DFT results

crystal, space group, case, method, remark, result
monoclinic ZrO2, P21/c, "Ni on Zr's site, charge +2, spin 1, about C1 symmetry, nucleus: O with 1 Ni at 2.00 Å and 3 Zr at 2.19 to 2.66 Å, 2.93 Å from the atom with the most spin", r2SCAN on HSE06 geometries, "a lower, rearranged state exists; in a test radical the isotropic part was over 25% off the all-electron value", isotropic hyperfine parameter a for ¹⁷O -8.65 MHz; anisotropic part b of the ¹⁷O hyperfine interaction (A∥ = a_iso + 2b) -7.37 MHz
cubic GaAs, -, "defect pair of Be on the Ga site and S on the As site (Be_Ga–S_As), charge 0, atom: Be with 1 S at 2.29 Å and 3 As at 2.30 Å, part of the defect", r2SCAN ΔSCF, "such values missed their lab check, which had only other elements; one k-point can split like atoms by about 0.3 eV; functionals differ on Be's initial-state shifts", "initial-state component of the Be 1s XPS chemical shift, referenced to beryllium substituting for gallium in the -1 charge state 0.68 eV; core-hole screening contribution to the Be 1s binding-energy shift with respect to substitutional Be_Ga with charge -1 0.16 eV"
amorphous InGaZnO4 (cooled at 3 K/ps), -, "O atom (neighbours Ga at 1.86 Å (which has 4 O), Ga at 1.98 Å (6 O), In at 2.19 Å (6 O); 2.5 Å from the defect) at interstitial H (charge -1; as H on metal; nearest metals In at 1.8 Å, Zn at 2.5 Å, Ga at 2.9 Å, In at 3.1 Å and Ga at 3.1 Å)", LAK on r2SCAN geometries, such values missed their lab check; a learned potential made the glass; usually not the lowest form at this charge; includes a lasting rearrangement of the glass, oxygen-17 quadrupolar coupling C_Q 5.16 MHz; quadrupolar asymmetry parameter ηQ 0.42
Si(110):H (1 H per top Si), -, "etch step (*Si)(*SiH)2SiH + Br2(g) → (*SiH)2SiHBr + *SiBr (Br2 breaking the Si-Si back bond), periodic slab with a lateral area of 1.25 nm²", r2SCAN+rVV10, -, "dipole moment change Δμz per cell (z pointing out of the surface, after minus before the step, any volatile product removed) -0.28 e Å"
4H-SiC, "P63mc, #186", "defect pair of Ga on the Si site and O in an interstitial position (Ga_Si–O_i), 4H polytype, charge 0, spin 1/2, on the quasi-cubic site of Si, about Cs symmetry, nucleus: Ga with 3 C at 1.94 to 1.96 Å and 1 O at 2.01 Å, part of the defect, 2.45 Å from the atom with the most spin", DD-PBE0 on HSE06 geometries, -, ⁶⁹Ga quadrupolar coupling constant CQ 89.3 MHz; Voronoi spin population of the atom 0.009 electrons
TiSrO3(111) slab, "Pm-3m, #221", "cubic perovskite structure, 15.8 Å slab, relaxed in the 1×1 cell, a cut that shares one atomic plane's atoms between the two sides, with O outermost on one side and Sr and O on the other, on the side cut with Sr and O outermost, for the O atom 0.52 Å below the outermost atom", DFT-r2SCAN, "in r2SCAN the structure is unstable, or nearly so, even before it's strained; may depend on the slab's thickness", outward displacement from the ideal bulk position -0.29 Å; in-plane displacement from the bulk position 0.48 Å; q_Bader -1.28 e; nearest O–Ti separation 1.797 Å
reaction SiH3N(CH3)2* → N(CH3)2* + SiH3* on Si-terminated PtSi(011) (axes b < a < c) precovered with 6.3 Cl per nm², -, simulation cell of 1.58 nm² in the surface plane, rev-vdW-DF2, this method missed its lab check on clean surfaces' barriers; the surface itself rearranges, activation barrier relative to the adsorbed reactant 1.17 eV; transition-state energy relative to the gas-phase reactant 0.81 eV
Al3InP4, "P-43m, #215", "Sb on the In site (Sb_In), ordered alloy, at the chemical-potential limit that minimizes the defect formation energy, μ_Sb = 0 eV and μ_In = -0.76 eV referenced to the elements", r2SCAN with HSE06 band edges, the defect may not keep this charge in a larger cell; not checked against measurements, formation energy at the VBM for charge state -2 7.04 eV
"hydroxylated α-cristobalite SiO2(101) (single silanols, 4.9 OH/nm²)", -, "band of the Zn-O stretch of O bonded to Hf and Zn (one mode per cell) at the reacting site after the step Zn-O-H* + Hf(NMe2)4 → Zn-O-Hf(NMe2)3* + HNMe2 (earlier: ZnMe2 binds at O-H and loses Me as CH4, then H2O replaces the grafted group's Me with OH, releasing CH4), lateral cell size 1.6 nm²", DFT-PBEsol, "not checked against measurements; the product may have lower forms; rough, from few k-points", "IIR per cell (in-plane, x + y) 100 km/mol"
wurtzite AlN, "P63mc, #186", "Pt on the Al site (Pt_Al), charge +1, spin 1, about C3v symmetry, nucleus: Al with 4 N at 1.87 to 1.91 Å, 2.99 Å from the atom with the most spin, mean of 3 alike", PBEsol on HSE06 geometries, "the sign means little, as η is near 1", ²⁷Al CQ -4.53 MHz
non-crystalline In-Zn oxide of metal composition In:Zn = 1:5, -, "O atom (bonded to 4 Zn; 2.86 Å from the defect) at an O vacancy holding one H (charge +1; as H on metal; the missing O was bonded to 4 Zn; nearest metals Zn at 1.9 Å, Zn at 2.0 Å, Zn at 2.0 Å, Zn at 2.6 Å and In at 3.0 Å)", DFT-r2SCAN, "not checked against measurements; a learned potential made the glass; without the cell's charged background, about 0.2 eV higher per unit of positive charge; with the core hole its sign may differ", O 1s BE shift (initial state only) vs. mean O BE of the defect-free film 0.32 eV; initial-state oxygen 1s core-electron binding energy minus that of the same atom without the defect 0.04 eV
the reaction Ru(acac)2(CO)2* → Ru(CH3C(O)CHC(CH2)O)(acac)(CO)2* + H* on Ru(0001) precovered with 5.7 CO per nm², -, "1.59 nm² cell, acac: acetylacetonate", rev-vdW-DF2, -, "C-H bond length in the transition state (breaking bond) 1.45 Å; abs(ν_imag) at the TS, rigid slab 812 cm^-1; q_Bader(ads) at the TS -0.58 e"
bulk BAs (F-43m) in which O substitutes for 3.12% of the As (N_O = 1.1×10²¹ cm⁻³), -, "ordered uncharged dopants of point symmetry mm2, r2SCAN-optimized lattice of the undoped material, spin-orbit effects ignored", LAK on r2SCAN geometries, "not checked against measurements; another form is close in energy, and other methods may prefer it", "v_doped/v_undoped (conduction band velocity, supercell folding corrected, at the filling level for one electron per dopant) 0.92; Bloch spectral weight of the unfolded CB where EF would lie if each dopant donated one electron 73 %; O-derived fraction of the conduction band (CB) at the nominal Fermi level for one electron per impurity 0.8 %; replaced-atom character of the undoped conduction band at the energy corresponding to a filling of one electron per dopant 1.8 %"
"β-Si3N4(10-10) with 4.5 NH2 and 4.5 NH per nm², after adsorbing 3.0 HF per nm²", -, "removal of one surface atom as NH3(g), lateral cell area of 1.32 nm²", HSE06//r2SCAN+rVV10, not checked against measurements; an upper bound, "removal energy at the easiest site found, with any ligands taken from the surface 0.22 eV"
the reaction SiH3Cl* → SiH3* + Cl* on Si-terminated tetragonal MoSi2(112) precovered with 8.1 Cl per nm², -, 1.24 nm² cell, optB88-vdW//rev-vdW-DF2, the same calculation in rev-vdW-DF2 missed its lab check on clean surfaces' barriers; the layer has a lower arrangement that the search missed; the surface itself rearranges; may include a further rebuilding of the surface, "transition-state energy relative to the gas-phase reactant 2.06 eV; change in transition-state energy from the clean surface, with both energies relative to the gas 2.05 eV"
O vacancy with added 2 F near the interface of SiO2 on the polar faces of 4H-SiC, -, 5.0 Å into a-SiO2 from interface 1 (a-SiO2 on Si-face (0001) 4H-SiC), HISS, one site in one model; shallow levels aren't counted, energetically favoured defect charge q throughout the energy gap of 4H-SiC 0.00 e